Computed values

| Compound | Functional | Remark | Shortest adatom–Rh bond length at the saddle point of the hop with the lowest activation energy [Å] | Height h at the TS of the most favorable hop, above the top atom of the clean surface [Å] | Bader charge at the transition state of the lowest-barrier hop [e] | Hirshfeld spin moment (absolute value) of the diffusing adatom at the top of the lowest hopping barrier [μB] |
|---|---|---|---|---|---|---|
| single Rh adatom on Rh(111) with a 3:1 Rh:Pt mixed surface layer | DFT (PBEsol) | functionals disagree on its spin; the added element's arrangement is assumed | 2.37 | 1.90 | 0.07 | 0.00 |
| lone Mo adatom on two epitaxial Rh monolayers strained to the in-plane lattice of the underlying Ru(0001) | DFT (PBEsol) | the added element's arrangement is assumed | 2.22 | 1.58 | 0.71 | 0.00 |